Q: What does HSE06 on r²SCAN geometries give for an O atom (neighbours Zn at 1.87 Å (which has 4 O), Zn at 2.01 Å (4 O), Zn at 2.07 Å (6 O), In at 2.14 Å (6 O); 2.59 Å from the defect) at interstitial H (charge 0; as H on metal; nearest metals Zn at 1.9 Å, In at 2.7 Å, Ga at 2.9 Å, Ga at 3.2 Å and In at 3.2 Å) in a-InGaZnO4 (remark: a learned potential made the glass; the structure isn't a minimum in HSE06; this form is never the stable one in HSE06)?
A: The l = 0 component of the spin population in the atom's PAW augmentation sphere is 0.002 electrons and the spin-up minus spin-down p occupancy of the atom's PAW sphere is 0.040 electrons.

Task: estimate the LAK on r²SCAN geometries result for a Ga atom (neighbours O at 1.89, 1.91, 2.05 and 2.13 Å; nearest metal Ga at 3.10 Å; 1.77 Å from the defect) with the most spin in its sphere at an O vacancy (charge +1; the missing O was bonded to 3 Ga; nearest metals Ga at 1.8 Å, Ga at 1.9 Å, Ga at 2.6 Å, Ga at 3.1 Å and Ga at 3.5 Å) in amorphous Ga2O3 (remark: a learned potential made the glass; this form is never the stable one in HSE06).
Answer: l = 0 component of the spin population in the atom's PAW augmentation sphere 0.133 electrons, spin-up minus spin-down p occupancy of the atom's PAW sphere 0.087 electrons and d-orbital spin population in the atom's PAW sphere 0.003 electrons